DFT-PBEsol predicts that a neutral H interstitial in Ca2Ni4AlSi3 (P-4m2) (30-atom cell) has a DOS within ~0.4 eV of E$_F$ of 0.577 states/eV per atom. HSEsol predicts that Hg$_{\mathrm{In}}$ in CoPdAu$_2$In (P3m1) (1 in every 6 substituted) has a DOS within ~0.4 eV of E$_F$ of 0.360 states/eV per atom, a net magnetic moment of the simulation cell (spin only) of 0.050 μ_B and a maximum atom-resolved spin moment of 2.174 μ_B. DFT-PBEsol gives W$_{\mathrm{Mo}}$ in MoNi$_5$ (F-43m) (1 in every 4 substituted) a DOS within ~0.4 eV of E$_F$ of 0.954 states/eV per atom. DFT-r2SCAN predicts that La3Ni2Si3 (Cmcm) has a DOS within ~0.4 eV of E$_F$ of 0.623 states/eV per atom. DFT-PBEsol gives HfZrGe$_2$ (Pmc2$_1$) a DOS within ~0.4 eV of E$_F$ of 0.296 states/eV per atom. DFT-PBEsol predicts that V$_{\mathrm{Cu}}^{0}$ in La$_2$Au$_3$Cu (Pmm2) (supercell of 24 atoms) has a DOS within ~0.4 eV of E$_F$ of 0.708 states/eV per atom. DFT-HSE06 gives Sn$_{\mathrm{V}}$ in CV$_2$ (P-3m1) (Sn doping level: 16.7%) (remark: doubtful: the average over energy may be far from the value at the Fermi level itself, and can even change the other way) a DOS within ~0.4 eV of E$_F$ of 0.370 states/eV per atom. DFT-HSE06 predicts that Sn$_{\mathrm{Al}}$ in La$_3$Al$_2$O$_7$ (I4/mmm) (1 in every 8 substituted) has a DOS within ~0.4 eV of E$_F$ of 0.097 states/eV per atom. HISS gives EuFe4Al8 (I4/mmm) a DOS within ~0.4 eV of E$_F$ of 0.256 states/eV per atom, a spin polarisation near the Fermi level of -16.74 % and a maximum atom-resolved spin moment of 6.851 μ_B. DFT-PBEsol predicts that Nb$_{\mathrm{Ti}}$ (next to 7 Co and 7 Ti) in Ti$_4$Co$_3$ (R-3) (1 in every 16 substituted) has a DOS within ~0.4 eV of E$_F$ of 1.182 states/eV per atom, a spin polarisation near the Fermi level of 6.13 %, a net magnetic moment of the simulation cell (spin only) of 4.836 μ_B and a maximum atom-resolved spin moment of 0.543 μ_B. DFT-PBEsol predicts that Al$_{\mathrm{Y}}^{0}$ in LaYZnAl (F-43m) (supercell of 32 atoms) has a DOS within ~0.4 eV of E$_F$ of 0.759 states/eV per atom. TM gives V$_{\mathrm{Y}}^{0}$ (site 1 of 2) in Y$_2$HfZrN$_4$ (P2/m) (supercell of 64 atoms) (remark: doubtful) a DOS within ~0.4 eV of E$_F$ of 0.191 states/eV per atom. r2SCAN+SOC gives Mo$_{\mathrm{Al}}$ (site 3 of 3) in WAl$_5$ (P6$_3$22) (1 in every 30 substituted) a DOS within ~0.4 eV of E$_F$ of 0.270 states/eV per atom. DFT-HSE06 predicts that Hf$_4$Ti$_4$Al$_{15}$Ga (P1) (intermediate pair) has a DOS within ~0.4 eV of E$_F$ of 0.248 states/eV per atom. DFT-PBEsol predicts that Al$_{\mathrm{P}}^{0}$ (site 4 of 6) in AlB$_2$P$_3$ (P3m1) (supercell of 36 atoms) has a DOS within ~0.4 eV of E$_F$ of 0.116 states/eV per atom. DFT-HSE06 predicts that V$_{\mathrm{Y}}^{0}$ in Mg$_2$YSi$_2$ (P4/mmm) (supercell of 30 atoms) has a DOS within ~0.4 eV of E$_F$ of 0.240 states/eV per atom. DFT-r2SCAN predicts that Zn$_{\mathrm{Sc}}^{0}$ in CsCl-type ScZn (supercell of 32 atoms) has a DOS within ~0.4 eV of E$_F$ of 0.714 states/eV per atom. TM predicts that Ba9In4N (P-1) has a DOS within ~0.4 eV of E$_F$ of 1.041 states/eV per atom. HSEsol predicts that ScFe$_2$Al$_4$ (I4/mmm) has a DOS within ~0.4 eV of E$_F$ of 0.372 states/eV per atom, a spin polarisation near the Fermi level of -19.60 % and a maximum atom-resolved spin moment of 2.759 μ_B. rev-vdW-DF2 predicts that V$_{\mathrm{Pt}}^{0}$ in Pt$_2$Pd$_5$ (C2/m) (supercell of 28 atoms) has a DOS within ~0.4 eV of E$_F$ of 1.647 states/eV per atom. DFT-HSE06 gives Bi$_{\mathrm{Ti}}$ (site 2 of 3) in Ti$_{10}$Ga$_6$N (P-31m) (1 in every 20 substituted) a DOS within ~0.4 eV of E$_F$ of 0.571 states/eV per atom. DFT-HSE06 gives Si$_{\mathrm{Ge}}$ (7-fold site) in Y$_2$PtAl$_6$Ge$_4$ (R-3m) (1 in every 16 substituted) a DOS within ~0.4 eV of E$_F$ of 0.184 states/eV per atom. DFT-PBEsol predicts that Ni$_6$Zn$_8$Ga (R-3) has a DOS within ~0.4 eV of E$_F$ of 0.514 states/eV per atom, an isotropic shear modulus μ (Hill approximation) of 42.41 GPa, a Young's modulus (Voigt–Reuss–Hill average) of 114.8 GPa, an elastic stiffness constant C$_{11}$ of 195.5 GPa, an elastic stiffness constant C$_{12}$ of 112.8 GPa and an elastic stiffness constant C$_{13}$ of 73.11 GPa. DFT-r2SCAN predicts that FeRhPdZn (F-43m) has a DOS within ~0.4 eV of E$_F$ of 0.564 states/eV per atom, a spin polarisation near the Fermi level of -62.33 % and a maximum atom-resolved spin moment of 3.443 μ_B.